| formula | space group | system | functional | remark | result |
|---|---|---|---|---|---|
| h-BN | P63/mmc | vacancy of B next to interstitial H, at the measured lattice, charge -2, atom: B with 4 N at 1.53 to 1.64 Å, 3.0 Å from the defect | r2SCAN ΔSCF | such values missed their lab check, which had only other elements | B 1s core-level binding energy shift from the defect-free crystal -1.66 eV; B 1s BE shift due to initial-state effects, relative to the perfect lattice -1.59 eV; final-state term of the B 1s CLS (referenced to the defect-free bulk) -0.07 eV |
| amorphous HfO₂ with a surface fluorine density of 6.7 nm⁻² | - | B atom (bonded to 3 F, and to O of the surface) of intact adsorbed BF3, coverage 0.84 per nm² | r2SCAN ΔSCF on r2SCAN+rVV10 geometries | not checked against measurements; one small patch, and a learned potential made the glass; the surface is metastable, as it has a lower form | B 1s CLS relative to B coordinated to 3 F in an isolated BF₃ molecule -3.08 eV; initial-state B 1s chemical shift referenced to B bonded to 3 F atoms in the free BF₃ molecule -0.54 eV; final-state contribution to the B 1s core-level shift relative to B bonded to 3 F in gas-phase BF₃ -2.54 eV |